Calculated properties

GaN, cobalt interstitial defect, most stable geometry for each charge state | HSE06 (remark: not checked against measurements) | lowest principal value of the force dipole tensor at defect charge q = +2, Fermi level at the top of the valence band (positive when it dilates the crystal): 9.0 eV | middle principal elastic dipole moment at charge +2, Fermi level at VBM (sign convention: positive expands the crystal): 16.9 eV | largest eigenvalue of the defect force-dipole tensor at charge +2, with the Fermi level at the valence band edge (positive when the defect expands the lattice): 16.9 eV
Si, carbon interstitial defect, most stable geometry for each charge state | r2SCAN | lowest principal value of the force dipole tensor at defect charge q = -1, Fermi level at the top of the valence band (positive when it dilates the crystal): -6.5 eV | middle principal elastic dipole moment at charge -1, Fermi level at VBM (sign convention: positive expands the crystal): 2.3 eV | largest eigenvalue of the defect force-dipole tensor at charge -1, with the Fermi level at the valence band edge (positive when the defect expands the lattice): 15.0 eV
alpha-quartz GeO₂, germanium-site aluminum, most stable geometry for each charge state | HSE06 (remark: not checked against measurements) | lowest principal value of the force dipole tensor at defect charge q = -1, Fermi level at the top of the valence band (positive when it dilates the crystal): -0.1 eV | middle principal elastic dipole moment at charge -1, Fermi level at VBM (sign convention: positive expands the crystal): 0.8 eV | largest eigenvalue of the defect force-dipole tensor at charge -1, with the Fermi level at the valence band edge (positive when the defect expands the lattice): 2.0 eV
baddeleyite (ZrO₂), zirconium-site rhenium, most stable geometry for each charge state | DD-r²SCAN (remark: the supercell may bias an open shell's anisotropy; not checked against measurements) | lowest principal value of the force dipole tensor at defect charge q = +1, Fermi level at the top of the valence band (positive when it dilates the crystal): -10.9 eV | middle principal elastic dipole moment at charge +1, Fermi level at VBM (sign convention: positive expands the crystal): -8.3 eV | largest eigenvalue of the defect force-dipole tensor at charge +1, with the Fermi level at the valence band edge (positive when the defect expands the lattice): -5.6 eV
4H-SiC, complex of carbon-site boron and carbon-site phosphorus, most stable geometry for each charge state | HSE06 (remark: not checked against measurements) | minimum principal component of the elastic dipole tensor for q = 0 (positive = expansive): 23.2 eV | median of the three elastic dipole tensor eigenvalues for the defect with charge 0 (positive when the crystal tends to expand): 24.5 eV | highest principal component of the elastic dipole tensor, P_max (charge state 0, positive for expansion of the host): 24.6 eV
beta-Ga₂O₃ [C2/m], complex of a hydrogen interstitial defect and a hydrogen interstitial defect, most stable geometry for each charge state | HSE06 (remark: the pair may not be bound; not checked against measurements) | lowest principal value of the force dipole tensor at defect charge q = +2, Fermi level at the top of the valence band (positive when it dilates the crystal): 5.6 eV | middle principal elastic dipole moment at charge +2, Fermi level at VBM (sign convention: positive expands the crystal): 6.2 eV | largest eigenvalue of the defect force-dipole tensor at charge +2, with the Fermi level at the valence band edge (positive when the defect expands the lattice): 9.2 eV
diamond (C), germanium interstitial defect, ground-state configuration along the migration path | HSE06 (remark: the same calculation in r2SCAN missed its lab check) | minimum principal component of the elastic dipole tensor for q = 0 (positive = expansive): 43.4 eV | median of the three elastic dipole tensor eigenvalues for the defect with charge 0 (positive when the crystal tends to expand): 48.6 eV | highest principal component of the elastic dipole tensor, P_max (charge state 0, positive for expansion of the host): 93.7 eV
AlN, complex of aluminum-site silicon and the aluminum vacancy, ground-state configuration along the migration path | PBEsol (remark: a rival form or path lies close; not checked against measurements) | lowest principal value of the force dipole tensor at defect charge q = -2, Fermi level at the top of the valence band (positive when it dilates the crystal): -12.3 eV | middle principal elastic dipole moment at charge -2, Fermi level at VBM (sign convention: positive expands the crystal): 10.3 eV | largest eigenvalue of the defect force-dipole tensor at charge -2, with the Fermi level at the valence band edge (positive when the defect expands the lattice): 10.3 eV
HfZrO4 [Pc], vacancy of O next to interstitial H, an ordered alloy, in its lowest form at each charge | HSE06 (remark: not checked against measurements) | lowest principal value of the force dipole tensor at defect charge q = -1, Fermi level at the top of the valence band (positive when it dilates the crystal): -3.3 eV | middle principal elastic dipole moment at charge -1, Fermi level at VBM (sign convention: positive expands the crystal): -1.3 eV | largest eigenvalue of the defect force-dipole tensor at charge -1, with the Fermi level at the valence band edge (positive when the defect expands the lattice): 8.2 eV
Mo, magnesium-vacancy complex, ground-state configuration along the migration path | r2SCAN (remark: a rival form or path lies close; the same calculation in PBEsol missed its lab check) | lowest eigenvalue of the elastic dipole tensor (positive for lattice expansion): -9.6 eV | second-largest principal component of the elastic dipole tensor (positive if the defect expands the lattice): -5.7 eV | largest eigenvalue of the defect force-dipole tensor (positive when the defect expands the lattice): -5.7 eV
zinc-blende SiGe, complex of germanium-site phosphorus and the silicon vacancy, alloy with ordered site occupancies, energetically preferred defect structure taken separately for each charge | DD-r²SCAN (remark: the spin is unsure; not checked against measurements) | lowest principal value of the force dipole tensor at defect charge q = -1, Fermi level at the top of the valence band (positive when it dilates the crystal): -13.1 eV | middle principal elastic dipole moment at charge -1, Fermi level at VBM (sign convention: positive expands the crystal): -13.1 eV | largest eigenvalue of the defect force-dipole tensor at charge -1, with the Fermi level at the valence band edge (positive when the defect expands the lattice): -1.1 eV
MgO, complex of magnesium-site lithium and a hydrogen interstitial defect, most stable geometry for each charge state | DD-r²SCAN (remark: not checked against measurements) | minimum principal component of the elastic dipole tensor for q = 0 (positive = expansive): -0.9 eV | median of the three elastic dipole tensor eigenvalues for the defect with charge 0 (positive when the crystal tends to expand): 1.5 eV | highest principal component of the elastic dipole tensor, P_max (charge state 0, positive for expansion of the host): 5.8 eV
corundum (Al₂O₃), complex of a hydrogen interstitial defect and a hydrogen interstitial defect, most stable geometry for each charge state | HSE06 (remark: not checked against measurements) | minimum principal component of the elastic dipole tensor for q = 0 (positive = expansive): 5.4 eV | median of the three elastic dipole tensor eigenvalues for the defect with charge 0 (positive when the crystal tends to expand): 8.2 eV | highest principal component of the elastic dipole tensor, P_max (charge state 0, positive for expansion of the host): 9.1 eV
HfO2 [Pca21], C on O's site next to Si on Hf's site, in its lowest form at each charge | HSE06 (remark: not checked against measurements) | lowest principal value of the force dipole tensor at defect charge q = +2, Fermi level at the top of the valence band (positive when it dilates the crystal): -13.7 eV | middle principal elastic dipole moment at charge +2, Fermi level at VBM (sign convention: positive expands the crystal): -4.3 eV | largest eigenvalue of the defect force-dipole tensor at charge +2, with the Fermi level at the valence band edge (positive when the defect expands the lattice): 18.6 eV
quartz (SiO₂) [P3₂21], sulfur interstitial defect, ground-state configuration along the migration path | r2SCAN (remark: a rival form or path lies close; not checked against measurements) | lowest principal value of the force dipole tensor at defect charge q = -2, Fermi level at the top of the valence band (positive when it dilates the crystal): 4.3 eV | middle principal elastic dipole moment at charge -2, Fermi level at VBM (sign convention: positive expands the crystal): 7.9 eV | largest eigenvalue of the defect force-dipole tensor at charge -2, with the Fermi level at the valence band edge (positive when the defect expands the lattice): 12.1 eV
InGaZnO₄ [P2/m], gallium-site chromium, no cation disorder, lowest-energy defect geometry at each charge | DD-r²SCAN (remark: the supercell may bias an open shell's anisotropy; not checked against measurements) | minimum principal component of the elastic dipole tensor for q = 0 (positive = expansive): -0.1 eV | median of the three elastic dipole tensor eigenvalues for the defect with charge 0 (positive when the crystal tends to expand): 0.3 eV | highest principal component of the elastic dipole tensor, P_max (charge state 0, positive for expansion of the host): 4.8 eV